DFT results

When the O(i)–Hf(Si) complex in β-Si3N4 (lowest-energy configuration for each charge state) is calculated with HSE06 (remark: not checked against measurements), the relaxation volume (charge -2, Fermi level at the valence band top) is 14.8 Å³, the relaxation volume (charge -2, Fermi level at the conduction band bottom) is 10.4 Å³, the slope of the formation energy with tensile biaxial strain in the (001) plane (charge -2, Fermi level at the valence band top) is -340 meV/%, the slope of the formation energy with tensile strain under uniaxial stress along [100] (charge -2, Fermi level at the valence band top, minimum over orientations) is -222 meV/% and the slope of the formation energy with tensile strain under uniaxial stress along [100] (charge -2, Fermi level at the valence band top, maximum over orientations) is 13 meV/%.